* BaMgFeH6 (space group F-43m): SevenNet-0 (machine-learned potential) lowest ω_opt(Γ) (< 0 if imaginary) -587.2 1/cm